Calculated properties

r2SCAN+rVV10 on r2SCAN geometries gives La interstitial in a-Zn2SiO4 (midgap Fermi level) (remark: not checked against measurements; a learned potential made the glass) a preferred charge state of 3 e. PBEsol ΔSCF on r2SCAN+rVV10 geometries gives an N atom (bonded to 2 C, and to Zn of the surface) of intact adsorbed pyridine on fluorinated ZnO(10-10) surface of wurtzite, 11.9 F per nm² (adsorbed at a surface density of 0.75 × 10¹⁴ per cm²) (remark: its lab check passed, but had no case like this; the surface is metastable, as it has a lower form; a bond of the surface opens) a N 1s BE (vs. E_vac of the adsorbate-free surface, one-point calibration to experiment) of 406.50 eV. DD-RSH-CAM gives Br on O's site in alpha-MoO3 in Pnma (on the 4c site with 1 Mo neighbours at a mean 1.67 Å) (remark: a lower state may be missing; the carriers may be the host's own; a further charge may be stable; this method missed its lab check) a most positive stable charge state of 1 e. r2SCAN gives vacancy-mediated migration of Rh in MoP in P-6m2 (P-site species + V_P pair, chemical-potential range cut off by elemental precipitation or spontaneous vacancies, stability against other compounds not imposed) (remark: this method missed its lab check; an upper bound; diffusion in real samples may be far faster) an activation energy of diffusion with equilibrium vacancies, Mo-rich of 3.35 eV and an activation energy of diffusion with equilibrium vacancies, P-rich of 4.76 eV. HSE06 ΔSCF on r2SCAN+rVV10 geometries gives a C atom (in C2CoNO3; bonded to O and Co; one of 2 alike) of the adsorbed product of the step Co(CO)3(NO) → Co(CO)2(NO)* + CO on β-Si3N4(0001) termination carrying 6.0 NH2 + 6.0 NH per nm² (adsorbed at a surface density of 0.67 × 10¹⁴ per cm²) (remark: its lab check passed, but had no case like this; the product may have lower forms; less sure, as electrons probably drifted into a level that the hole pulls down) a C 1s BE (vs. E_vac of the adsorbate-free surface, one-point calibration to experiment) of 291.47 eV. r2SCAN+rVV10 predicts that a surface Cu atom (bonded to 9 Cu, and to O of the adsorbate; 0.1 Å above the adsorbate-free surface's top heavy atom; one of 2 alike) beside intact adsorbed Si(OMe)4 on pristine Cu(111) (adsorbed at a surface density of 1.14 × 10¹⁴ per cm²) has a lower end of the Cu–Cu bond-length range of 2.53 Å, a d_max(Cu–Cu) of 2.55 Å and a d(Cu–O_ads) of 2.26 Å. RPBE//rev-vdW-DF2 gives the reaction AlH2(Me-amd)* → AlH(Me-amd)* + H* on Al/Ru-terminated RuAl(110) (Me-amd: N,N'-dimethylacetamidinate) (remark: the top lies below the separated reactants or products) an energy barrier for the surface reaction from the adsorbed initial state of 0.08 eV and a TS energy vs. gas-phase reactant of -2.98 eV. ωB97X-D3(BJ) gives the gas-phase ligand exchange PtF6 + SiH2I2 → PtF5I + SiH2FI a length of the newly formed Pt–I bond in the first product of 2.60 Å, a Mayer bond order of the new Pt-I bond in the first product of 0.60, a Hirshfeld charge of Pt in the first product of 0.81 e, a Si-F distance (new bond, second product) of 1.60 Å, a Mayer bond order of the new Si-F bond in the second product of 1.11 and a Hirshfeld charge of the silicon atom in the second product of 0.39 e.